First-principles data

r²SCAN run on orthorhombic FeSnSb in Fmmm, orthorhombic finished: formation enthalpy = 0.19 eV per atom
B3LYP run on monoclinic Cs₄GeO₄ in C2/c, monoclinic finished: theoretical direct gap E_g^dir = 4.27 eV, calculated density = 4.77 g/cm^3
PBEsol run on Si: the Si(001) surface with 4 Cl and 2 Si added, structure 8227aa finished: energy relative to the initial configuration = -0.55 eV
learned potential, on a structure that it relaxed and DFT didn't run on tetragonal LaNi₂P₂(001) surface in I4/mmm, tetragonal finished: MLIP adsorption energy of C (MLIP-relaxed structure, no DFT relaxation) = 3.10 eV, adsorption energy of CH₃ predicted by a machine-learned interatomic potential on its own optimized structure, with no DFT optimization = 0.15 eV, MLIP adsorption energy of C relative to that of CH₃ (MLIP-relaxed structure, no DFT relaxation) = 2.95 eV
r²SCAN run on tetragonal Cu₂Ge₅Te₄Se₈ in I-4, tetragonal finished: theoretical bandgap energy = 0.00 eV
r²SCAN run on tetragonal ZrGa₂Ge in I4/mmm, tetragonal finished: mean atomic volume = 17.3 Å³/atom
PBEsol run on hexagonal Pd₂Pt₃Ga in P6₃/mcm, hexagonal finished: mean atomic volume = 14.7 Å³/atom
r²SCAN run on cubic Mg₂Sn finished: formation enthalpy = -0.26 eV per atom; vs observed: formation enthalpy = -80.5 kJ/mol (CaF2 type (C1), 298 K)
r²SCAN run on MoNiB in Cmcm finished: mean atomic volume = 10.4 Å³/atom
RPBE run on tetragonal CaFe₂Si₂(101) surface in I4/mmm, tetragonal finished: RPBE-calculated nitrogen adsorption energy ΔE_N* = -0.08 eV
HSE06 run on monoclinic Sm₃ReO₈ in P2₁/c, monoclinic (remark: 4f levels left out) finished: theoretical direct gap E_g^dir = 3.10 eV
r2SCAN+rVV10 run on cubic AcIn in Pm-3m, cubic finished: calculated density = 8.33 g/cm^3, crystal binding energy relative to isolated atoms = 3.80 eV per atom, density of states at the Fermi level = 0.564 per eV per atom
HSE06 run on NaTlCdF6 in I4mm finished: theoretical bandgap energy = 2.25 eV
r²SCAN run on monoclinic MgZrSb₂O₈ in P2, monoclinic finished: calculated density = 5.80 g/cm^3, decomposition energy (negative if stable) = 40 meV atom⁻¹, crystal binding energy relative to isolated atoms = 5.30 eV per atom
a learned potential, which relaxed it where DFT didn't run on trigonal Ga₂Ti₄N₃ in P-3m1, trigonal finished: V (MLIP-relaxed) = 11.84 Å³/atom, energy of formation from structural optimisation using only a machine-learning force field = -1.310 eV per atom, energy above the convex hull after relaxation with a machine-learned potential alone = 58 meV atom⁻¹
PBE run on tetragonal BaCa₂Mg₃Si₃ in P4/nmm, tetragonal finished: mean atomic volume = 25.1 Å³/atom
LDA run on Ge(111) surface with 2/3 ML of F and 1/3 ML of P at a strain of −2% finished: grafting energy = 0.0554 eV per site, depth of the valence band maximum below the vacuum level = 6.27 eV, surface electron affinity = 6.27 eV
r²SCAN run on L21 ScNi₂Ga(110) surface, spin polarisation off finished: surface energy γ = 1.49 J/m²
HSE06 run on hexagonal KCuTe in P-6m2, hexagonal finished: theoretical direct gap E_g^dir = 1.77 eV
r²SCAN run on tetragonal Li₃Mg₂SbTe₂ in I-4m2, tetragonal finished: mean atomic volume = 26.6 Å³/atom
PBE run on cubic ThRuSb in F-43m, cubic finished: formation enthalpy = -0.59 eV per atom
r²SCAN run on orthorhombic Mo₃Ge₄Si₂ in Pnma, orthorhombic finished: magnetic moment per atom = 0.00 μB/atom
r²SCAN run on HfO2: monoclinic HfO2 with 2 Ti and 2 H added, and 2 Hf removed, structure fdfa4b finished: energy relative to the initial configuration = -1.31 eV
r2SCAN+rVV10 run on simple cubic Po(12-32) surface finished: surface energy γ = 0.38 J/m²